r²SCAN+D3(BJ) gives a neutral Nb interstitial in K2NbCl6 (space group P-3m1) (27-atom cell) a density of states N(E) averaged over approximately EF ± 0.4 eV of 0.562 states/eV per atom.
OFR2 gives Pd2AuSn4 (space group R-3m) a density of states N(E) averaged over approximately EF ± 0.4 eV of 0.356 states/eV per atom.
HISS predicts that the neutral V_Y defect in Mg3Y3AgCuZn (space group P-6) (27-site supercell) has a density of states N(E) averaged over approximately EF ± 0.4 eV of 0.642 states/eV per atom.
rev-vdW-DF2 gives Pb substituting for Nb (14-fold site) in Ta4Nb3V (space group P4/mmm) (1 in 12) a density of states N(E) averaged over approximately EF ± 0.4 eV of 1.257 states/eV per atom.
r2SCAN gives the neutral V_N defect (site 2 of 4) in Hf4NbCN4 (space group R3m) (30-site supercell) a density of states N(E) averaged over approximately EF ± 0.4 eV of 0.312 states/eV per atom.
r2SCAN predicts that the Re_Pd defect in Pd2In3 (space group P-3m1) (1/12 substitution) (remark: doubtful) has a density of states N(E) averaged over approximately EF ± 0.4 eV of 0.327 states/eV per atom.
r2SCAN predicts that the Fe_Co defect (site 1 of 5) in Mn3Co5Ni2 (space group P4mm) (20% Fe substitution) (remark: not the ground state) has a density of states N(E) averaged over approximately EF ± 0.4 eV of 0.668 states/eV per atom and a maximum local spin moment of 3.511 Bohr magnetons.
HSE06 predicts that the Ru_Si defect in beta1-Ni3Si (1/8 substitution) has a density of states N(E) averaged over approximately EF ± 0.4 eV of 0.228 states/eV per atom, a spin polarisation near the Fermi level of 33.80 %, a net spin magnetization integrated over the cell of 12.01 Bohr magnetons and a maximum local spin moment of 2.156 Bohr magnetons.